[Meep, on r²SCAN+rVV10 with the gap of HSE06] monoclinic Cs2AsTe3 (space group P2_1/c, no. 14): wire-grid PER at 193 nm = 26.1 dB, transmission of the wire grid at 193 nm = 28 %
[Meep, on r²SCAN with the gap of G₀W₀@r²SCAN] NdScO3 (space group Pnma), gap: G0W0, wavelength: 193, period: 100, width: 30, height: 150: wire-grid PER at 193 nm = 0.4 dB, transmission of the wire grid at 193 nm = 95 %
[Meep, on r²SCAN with the gap of G₀W₀@r²SCAN] rhombohedral ThSrN2 (space group R-3m, no. 166), gap: G0W0, wavelength: 193, period: 100, width: 30, height: 150: wire-grid PER at 193 nm = 37.6 dB, transmission of the wire grid at 193 nm = 25 %
[Meep, on r²SCAN+rVV10 with the gap of HSE06] chalcopyrite AlAgSe2: wire-grid PER at 193 nm = 33.5 dB, transmission of the wire grid at 193 nm = 25 %